Within PET-OMat-S (machine-learned potential), Ge₄Sn₄S₂Te₅Se (#10) is found to have a bulk modulus K of 46 GPa. WAl₃ (#139) was studied in GW (G0W0 from PBE), where its mean density of states in a window of roughly ±0.2 eV centred on EF equals 0.659 states/eV per atom and its mean carrier speed at the Fermi energy equals 4.107 10⁵ m/s. Within DFT (r2SCAN), Ta3Co2Mo4 (P-3m1) (on the lattice of Ta3W2Mo4) is found to have an avg. NN distance rNN of 2.732 Å and an average distance from the Co site to its 14 nearest neighbors of 2.952 Å. Pd₈HgGe₂ (#12) was studied in MACE-MPA-0 (machine-learned potential), where its G_VRH equals 37.03 GPa, its aggregate Young's modulus Y (VRH) equals 100.8 GPa, its isotropic Poisson ratio (VRH) equals 0.361, its longitudinal wave velocity of the polycrystalline aggregate equals 3.886 km/s, its aggregate shear-wave velocity VS equals 1.813 km/s and its elastic Debye temperature θD equals 241.0 K. Within r²SCAN+D3(BJ), C6H4F4Br2As2 (P-1) is found to have a ΔEf of -0.39 eV per atom. TiCr₅Ga₂ (#115) was studied in optB88-vdW, where its mean density of states in a window of roughly ±0.2 eV centred on EF equals 0.799 states/eV per atom. SrRhO₆Br (#149) was studied in DFT-PBEsol, where its elastic Debye temperature θD equals 432.9 K. Sr₂PdPt₅Al₄ (#65) was studied in DFT-PBEsol (remark: doubtful), where its mean density of states in a window of roughly ±0.4 eV centred on EF equals 0.263 states/eV per atom.